Computed values

Li₄Pd intermetallic in I4/m was studied in DFT-r2SCAN, where its heat of formation equals -0.21 eV/atom. Within DFT-r2SCAN, TiMnAs2 in P-3m1 is found to have a heat of formation of -0.78 eV/atom. Within DFT-r2SCAN, Lu3Pt5Al6 in R-3m is found to have a heat of formation of -1.06 eV/atom. Zn2(NH3)H(BH4)2(NH2) in Cm was studied in DFT-PBE, where its heat of formation equals -0.16 eV/atom. Within DFT-r2SCAN, lithium vanadium rhodium arsenide (Li₂VRhAs₂) in P-4m2 is found to have a heat of formation of -0.70 eV/atom. InSiI₅ in Cmme was studied in r²SCAN+rVV10, where its heat of formation equals -0.36 eV/atom. Bi2CoFeO6 in P4mm was studied in DFT-PBEsol, where its heat of formation equals -1.17 eV/atom. Within DFT-PBE, cerium beryllium nitride (CeBe₄N₄) in I4/m is found to have a heat of formation of -1.05 eV/atom. NiV3S6 in C2/c was studied in DFT-r2SCAN, where its heat of formation equals -1.01 eV/atom. Within DFT-r2SCAN, cesium arsenide (CsAs) in C222₁ is found to have a heat of formation of -0.51 eV/atom. NiCu₆Zn intermetallic in P4/mmm was studied in DFT-r2SCAN, where its heat of formation equals -0.05 eV/atom. Eu2Pd5AuH in Amm2 was studied in DFT-r2SCAN, where its heat of formation equals -0.59 eV/atom.